Computed values

spinel zinc indate in Fd3̄m, No. 227, -1.2% uniaxial strain along [001]
functional: PET-MAD-S 1.6 (machine-learned potential)
mean atomic volume: 12.6 Å^3/atom